Task: estimate the ωB97M-V/SMD//B3LYP-D4 with no outer waters result for the aqueous half-reaction [CrO2F(OH)] + 2 H2O + 3 H⁺ + 3 e⁻ ⇌ [CrF(OH)2(H2O)3] (remark: this method missed its lab check; the method's mean absolute error on like measurements is 0.49 V).
Answer: standard reduction potential vs SHE 1.50 V

Task: estimate the PBE0-D3(BJ)/SMD//B3LYP-D4 with 12 explicit outer waters result for the aqueous half-reaction [Ru(NH3)(H2O)5]⁴⁺ + e⁻ ⇌ [Ru(NH3)(H2O)5]³⁺ (remark: the method's mean absolute error on like measurements is 0.19 V).
Answer: standard reduction potential vs SHE 1.84 V

Q: What does PBE0-D3(BJ)/SMD//B3LYP-D4 with 12 explicit outer waters give for the aqueous half-reaction [Cu(C2O4)2(H2O)]²⁻ + e⁻ ⇌ [Cu(C2O4)2]³⁻ + H2O (ligand, in any protonation state: oxalate) (remark: the method's mean absolute error on like measurements is 0.19 V)?
A: The standard reduction potential vs SHE is -0.41 V.

Task: estimate the r2SCAN-D4/SMD//B3LYP-D4 with 12 explicit outer waters result for the aqueous half-reaction [TiO(H2O)5]²⁺ + H⁺ + e⁻ ⇌ [Ti(OH)(H2O)5]²⁺ (remark: the method's mean absolute error on like measurements is 0.30 V).
Answer: standard reduction potential vs SHE -0.30 V

Q: What does ωB97M-V/SMD//B3LYP-D4 with no outer waters give for the aqueous half-reaction [RuF(OH)4(H2O)]⁻ + H⁺ + e⁻ ⇌ [RuF(OH)3(H2O)2]⁻ (remark: this method missed its lab check; the method's mean absolute error on like measurements is 0.49 V)?
A: The standard reduction potential vs SHE is 0.49 V.

Task: estimate the r2SCAN-D4/SMD//B3LYP-D4 with no outer waters and a literature proton hydration energy result for the aqueous half-reaction [Fe(NH3)5(H2O)]³⁺ + e⁻ ⇌ [Fe(NH3)5(H2O)]²⁺ (remark: the same calculation in ωB97M-V/SMD missed its lab check; the method's mean absolute error on like measurements is 0.26 V).
Answer: standard reduction potential vs SHE 0.48 V

Q: What does LC-ωPBE-D3(BJ)/SMD//B3LYP-D4 with no outer waters and a literature proton hydration energy give for the aqueous half-reaction [RuO2(OH)(H2O)2]⁺ + H2O + 2 e⁻ ⇌ [Ru(OH)5(H2O)]⁻ (remark: the same calculation in ωB97M-V/SMD missed its lab check; the method's mean absolute error on like measurements is 0.44 V; a closed shell was kept, though an open one is lower)?
A: The standard reduction potential vs SHE is 1.12 V.

Q: What does r2SCAN-D4/SMD//B3LYP-D4 with no outer waters and a literature proton hydration energy give for the aqueous half-reaction [SnCl2(OH)2(H2O)2] + 2 e⁻ ⇌ [SnCl2(OH)2]²⁻ + 2 H2O (remark: the same calculation in ωB97M-V/SMD missed its lab check; the method's mean absolute error on like measurements is 0.26 V)?
A: The standard reduction potential vs SHE is -0.22 V.

Q: What does LC-ωPBE-D3(BJ)/SMD//B3LYP-D4 with no outer waters and a literature proton hydration energy give for the aqueous half-reaction [Cu(OH)2(H2O)3] + e⁻ ⇌ [Cu(OH)2]⁻ + 3 H2O (remark: the same calculation in ωB97M-V/SMD missed its lab check; the method's mean absolute error on like measurements is 0.44 V)?
A: The standard reduction potential vs SHE is 0.60 V.

Q: What does r2SCAN-D4/SMD//B3LYP-D4 with 12 explicit outer waters give for the aqueous half-reaction [Cu(OH)4]⁻ + e⁻ ⇌ [Cu(OH)4]²⁻ (remark: the method's mean absolute error on like measurements is 0.30 V)?
A: The standard reduction potential vs SHE is 0.67 V.

Task: estimate the ωB97M-V/SMD//B3LYP-D4 with no outer waters and a literature proton hydration energy result for the aqueous half-reaction [RuO2(H2O)4]²⁺ + 2 e⁻ ⇌ [Ru(OH)4(H2O)2] (remark: this method missed its lab check; the method's mean absolute error on like measurements is 0.49 V).
Answer: standard reduction potential vs SHE 1.83 V

Task: estimate the ωB97M-V/C-PCM//B3LYP-D4 with no outer waters and a literature proton hydration energy result for the aqueous half-reaction [Fe(NH3)6]³⁺ + e⁻ ⇌ [Fe(NH3)6]²⁺ (remark: the same calculation in ωB97M-V/SMD missed its lab check).
Answer: standard reduction potential vs SHE 1.24 V

Task: estimate the PBE0-D3(BJ)/SMD//B3LYP-D4 with no outer waters result for the aqueous half-reaction [Ir(OH)5(H2O)]⁻ + H⁺ + e⁻ ⇌ [Ir(OH)4(H2O)2]⁻ (remark: the same calculation in ωB97M-V/SMD missed its lab check; the method's mean absolute error on like measurements is 0.38 V).
Answer: standard reduction potential vs SHE 0.15 V

Q: What does PBE0-D3(BJ)/SMD//B3LYP-D4 with 12 explicit outer waters give for the half-cell reaction [VOF(OH)(H2O)3]⁺ + H⁺ + e⁻ → [VOF(H2O)4]⁺ in water (remark: the method's mean absolute error on like measurements is 0.19 V)?
A: The standard reduction potential vs SHE is 1.29 V.

Task: estimate the ωB97M-V/SMD//B3LYP-D4 with 12 explicit outer waters plus a DLPNO-CCSD(T) correction found without them result for the aqueous half-reaction [SnF2(H2O)4]²⁺ + 2 e⁻ ⇌ [SnF2(H2O)] + 3 H2O (remark: the method's mean absolute error on like measurements is 0.09 V).
Answer: standard reduction potential vs SHE 0.09 V

Q: What does LC-ωPBE-D3(BJ)/SMD//B3LYP-D4 with no outer waters and a literature proton hydration energy give for the aqueous half-reaction [Fe(NO3)(H2O)5]²⁺ + e⁻ ⇌ [Fe(NO3)(H2O)5]⁺ (ligand, in any protonation state: nitrate) (remark: the same calculation in ωB97M-V/SMD missed its lab check; the method's mean absolute error on like measurements is 0.44 V)?
A: The standard reduction potential vs SHE is 1.80 V.